{"formula": "BaAg2GeSe2S2", "sg": "C2", "xc": "r2SCAN+rVV10", "Ge 4p electron count per atom (filled states)": 2.2, "Se 4p electron count per atom (filled states)": 4.8, "selenium 4p band centre (filled states only, valence band top at zero) [eV]": -3.42, "S 3p electron count per atom (filled states)": 4.9, "sulfur 3p band centre (filled states only, valence band top at zero) [eV]": -3.80}
{"formula": "KRaPS4", "sg": "Pnma", "xc": "r2SCAN+rVV10", "K 3p electron count per atom (filled states)": 6.0, "potassium 3p band centre (filled states only, valence band top at zero) [eV]": -13.32, "P 3p electron count per atom (filled states)": 2.8, "S 3p electron count per atom (filled states)": 4.9, "sulfur 3p band centre (filled states only, valence band top at zero) [eV]": -1.99}
{"formula": "Lu5Rh3", "sg": "P63/mcm", "xc": "r2SCAN meta-GGA", "Lu 5d electron count per atom (filled states)": 2.0, "normalized first moment of the occupied Lu 5d projected density of states about E_F [eV]": -2.41, "Lu 4f electron count per atom (filled states)": 14, "normalized first moment of the occupied Lu 4f projected density of states about E_F [eV]": -4.96, "Rh 4d electron count per atom (filled states)": 8.4, "normalized first moment of the occupied Rh 4d projected density of states about E_F [eV]": -2.69}
{"formula": "K2HgPdBr6", "sg": "P21/c", "xc": "r2SCAN+rVV10", "Br 4p electron count per atom (filled states)": 5.5, "bromine 4p band centre (filled states only, valence band top at zero) [eV]": -2.30}
{"formula": "Ge", "sg": "P43212", "xc": "r2SCAN meta-GGA", "Ge 4s electron count per atom (filled states)": 1.4, "germanium 4s band centre (filled states only, valence band top at zero) [eV]": -8.33, "Ge 4p electron count per atom (filled states)": 2.6, "germanium 4p band centre (filled states only, valence band top at zero) [eV]": -3.21}
{"formula": "ordered CaMg1.5Cd0.5", "sg": "P63/mmc", "xc": "r2SCAN meta-GGA", "Cd 4d electron count per atom (filled states)": 10, "normalized first moment of the occupied Cd 4d projected density of states about E_F [eV]": -8.89}
{"formula": "Pt2AuZn7", "sg": "P3m1", "xc": "r2SCAN meta-GGA", "Pt 5d electron count per atom (filled states)": 9.4, "normalized first moment of the occupied Pt 5d projected density of states about E_F [eV]": -3.44, "Au 5d electron count per atom (filled states)": 9.8, "normalized first moment of the occupied Au 5d projected density of states about E_F [eV]": -5.33, "Zn 3d electron count per atom (filled states)": 10, "normalized first moment of the occupied Zn 3d projected density of states about E_F [eV]": -7.46}
{"formula": "Cu2GaAl2", "sg": "Pmmn", "xc": "r2SCAN meta-GGA", "Al 3p electron count per atom (filled states)": 2.3, "normalized first moment of the occupied Al 3p projected density of states about E_F [eV]": -4.24}
{"formula": "La2FeN3", "sg": "C2/c", "xc": "r2SCAN meta-GGA", "N 2p electron count per atom (filled states)": 4.1, "nitrogen 2p band centre (filled states only, valence band top at zero) [eV]": -2.52}
{"formula": "Sr7SiN6", "sg": "Pbcn", "xc": "r2SCAN meta-GGA", "Si 3p electron count per atom (filled states)": 1.1, "silicon 3p band centre (filled states only, valence band top at zero) [eV]": -2.99, "N 2p electron count per atom (filled states)": 4.7, "nitrogen 2p band centre (filled states only, valence band top at zero) [eV]": -1.07}
{"formula": "Sn4Bi2Sb", "sg": "R-3m", "xc": "r2SCAN+rVV10", "Sn 5s electron count per atom (filled states)": 1.6, "normalized first moment of the occupied Sn 5s projected density of states about E_F [eV]": -6.75, "Sn 5p electron count per atom (filled states)": 2.3, "normalized first moment of the occupied Sn 5p projected density of states about E_F [eV]": -3.09, "Bi 6s electron count per atom (filled states)": 1.8, "normalized first moment of the occupied Bi 6s projected density of states about E_F [eV]": -10.85}
{"formula": "VPd5Au2", "sg": "I4/mmm", "xc": "r2SCAN meta-GGA", "V 3d electron count per atom (filled states)": 3.6, "normalized first moment of the occupied V 3d projected density of states about E_F [eV]": -2.13, "Pd 4d electron count per atom (filled states)": 9.3, "normalized first moment of the occupied Pd 4d projected density of states about E_F [eV]": -2.77, "Au 5d electron count per atom (filled states)": 9.7, "normalized first moment of the occupied Au 5d projected density of states about E_F [eV]": -4.16}
{"formula": "LiPb2RhO6", "sg": "P21/c", "xc": "r2SCAN meta-GGA", "O 2p electron count per atom (filled states)": 4.9, "oxygen 2p band centre (filled states only, valence band top at zero) [eV]": -3.56}
{"formula": "Pu2AsO2", "sg": "P-3m1", "xc": "r2SCAN meta-GGA", "Pu 6d electron count per atom (filled states)": 1.7, "normalized first moment of the occupied Pu 6d projected density of states about E_F [eV]": -4.26, "Pu 5f electron count per atom (filled states)": 5.1, "normalized first moment of the occupied Pu 5f projected density of states about E_F [eV]": -1.46, "As 4s electron count per atom (filled states)": 1.4, "normalized first moment of the occupied As 4s projected density of states about E_F [eV]": -10.13}
{"formula": "KYW2O8", "sg": "C2/c", "xc": "r2SCAN meta-GGA", "O 2p electron count per atom (filled states)": 4.8, "oxygen 2p band centre (filled states only, valence band top at zero) [eV]": -2.01}
{"formula": "gamma-Mg2GeO4", "xc": "r2SCAN meta-GGA", "Ge 4s electron count per atom (filled states)": 0.5, "germanium 4s band centre (filled states only, valence band top at zero) [eV]": -6.79, "Ge 4p electron count per atom (filled states)": 1.0, "germanium 4p band centre (filled states only, valence band top at zero) [eV]": -3.80, "O 2p electron count per atom (filled states)": 5.3, "oxygen 2p band centre (filled states only, valence band top at zero) [eV]": -1.99}
{"formula": "CsAu(IO3)4", "sg": "C2", "xc": "r2SCAN meta-GGA", "Cs 5p electron count per atom (filled states)": 6.0, "cesium 5p band centre (filled states only, valence band top at zero) [eV]": -5.18, "Au 5d electron count per atom (filled states)": 8.8, "gold 5d band centre (filled states only, valence band top at zero) [eV]": -3.36, "I 5p electron count per atom (filled states)": 2.3, "iodine 5p band centre (filled states only, valence band top at zero) [eV]": -4.76}
{"formula": "Y2AuGe2", "sg": "C2/m", "xc": "r2SCAN meta-GGA", "Y 4d electron count per atom (filled states)": 2.1, "normalized first moment of the occupied Y 4d projected density of states about E_F [eV]": -2.45, "Au 5d electron count per atom (filled states)": 9.5, "normalized first moment of the occupied Au 5d projected density of states about E_F [eV]": -5.53, "Ge 4s electron count per atom (filled states)": 1.4, "normalized first moment of the occupied Ge 4s projected density of states about E_F [eV]": -9.03}
{"formula": "AgPO3", "sg": "P21/c", "xc": "r2SCAN meta-GGA", "Ag 4d electron count per atom (filled states)": 9.9, "silver 4d band centre (filled states only, valence band top at zero) [eV]": -1.13, "P 3p electron count per atom (filled states)": 1.1, "phosphorus 3p band centre (filled states only, valence band top at zero) [eV]": -6.67, "O 2p electron count per atom (filled states)": 4.9, "oxygen 2p band centre (filled states only, valence band top at zero) [eV]": -4.25}
{"formula": "EuSnP", "sg": "P4/nmm", "xc": "r2SCAN+rVV10", "Eu 5d electron count per atom (filled states)": 1.6, "Eu 4f electron count per atom (filled states)": 6.8, "normalized first moment of the occupied Eu 4f projected density of states about E_F [eV]": -0.37, "Sn 5s electron count per atom (filled states)": 1.4, "normalized first moment of the occupied Sn 5s projected density of states about E_F [eV]": -7.48, "Sn 5p electron count per atom (filled states)": 2.4}
{"formula": "Ti4Sb2P", "sg": "Pbam", "xc": "r2SCAN meta-GGA", "Ti 3d electron count per atom (filled states)": 3.0, "normalized first moment of the occupied Ti 3d projected density of states about E_F [eV]": -1.70, "Sb 5s electron count per atom (filled states)": 1.6, "normalized first moment of the occupied Sb 5s projected density of states about E_F [eV]": -9.99, "Sb 5p electron count per atom (filled states)": 3.7, "normalized first moment of the occupied Sb 5p projected density of states about E_F [eV]": -3.33}
{"formula": "BaCaZnSn", "sg": "F-43m", "xc": "r2SCAN meta-GGA", "Ba 5p electron count per atom (filled states)": 6.0, "barium 5p band centre (filled states only, valence band top at zero) [eV]": -13.78, "Zn 3d electron count per atom (filled states)": 10, "zinc 3d band centre (filled states only, valence band top at zero) [eV]": -7.41, "Sn 5s electron count per atom (filled states)": 1.7, "tin 5s band centre (filled states only, valence band top at zero) [eV]": -6.77}
{"formula": "Sc6Se2S", "sg": "P21/c", "xc": "r2SCAN meta-GGA", "Sc 3d electron count per atom (filled states)": 2.0, "normalized first moment of the occupied Sc 3d projected density of states about E_F [eV]": -1.64, "Se 4p electron count per atom (filled states)": 4.7, "normalized first moment of the occupied Se 4p projected density of states about E_F [eV]": -5.17, "S 3p electron count per atom (filled states)": 4.7, "normalized first moment of the occupied S 3p projected density of states about E_F [eV]": -5.41}
{"formula": "Sb3Se2", "sg": "R-3m", "xc": "r2SCAN+rVV10", "Sb 5s electron count per atom (filled states)": 1.8, "normalized first moment of the occupied Sb 5s projected density of states about E_F [eV]": -8.73, "Sb 5p electron count per atom (filled states)": 2.9, "normalized first moment of the occupied Sb 5p projected density of states about E_F [eV]": -3.27, "Se 4p electron count per atom (filled states)": 4.5, "normalized first moment of the occupied Se 4p projected density of states about E_F [eV]": -2.79}